First-principles data

Task: estimate the rev-vdW-DF2 result for the band of the rock of CH3 bonded to N (mixed with the antisymmetric deformation of CH3 bonded to N; the highest in wavenumber of 3 such; 3 modes per cell) at the reacting site after the step O-H* + Hf(NMe2)4 → O-Hf(NMe2)3* + HNMe2 on Si0.5Ge0.5(100) with OH on the Si atom and H on the Ge atom of every dimer, alternating sides along the row (cell area 1.2 nm²) (remark: one random arrangement of the alloy; the product may have lower forms).
Answer: intensity-weighted mean harmonic frequency 1241 1/cm

Task: estimate the DFT-PBEsol result for the band of the bend of CH bonded to two C and Ru (mixed with the C-C stretch of CH bonded to two C and Ru; the 4th highest in wavenumber of 7 such; 6 modes per cell) at the reacting site after the step RuCp2 → Ru(C5H5)* + C5H5* on bare Ru(0001) surface (cell area 1.0 nm²) (remark: such values missed their lab check in r2SCAN+rVV10; the product may have lower forms).
Answer: intensity-weighted mean harmonic frequency 1018 1/cm

Q: What does rev-vdW-DF2 give for the band of the bend of OH bonded to Si (mixed with the rock of CH3 bonded to N; the higher in wavenumber of 2 such; one mode per cell) at the reacting site after the step O-HfCl3* + MeNH2 → O-HfCl2(NHMe)* + HCl (earlier: HfCl4 binds at O-H and loses Cl as HCl) on α-cristobalite SiO2(101) with 4.9 single silanols per nm² (1.6 nm² cell) (remark: such values missed their lab check in r2SCAN+rVV10; the product may have lower forms)?
A: The harmonic vibrational frequency is 1129 1/cm.

Q: What does RPBE at r2SCAN's lattice give for a vacancy of Cd next to interstitial H in zinc-blende CdTe (F-43m) (charge +1, Cs symmetry, local vibrational mode: the 2nd highest of 3 found about its light atoms, a bend or wag of H across its bond to Te)?
A: The vibrational wavenumber in the harmonic approximation using a cell with 64 sites and a single k point is 376 1/cm.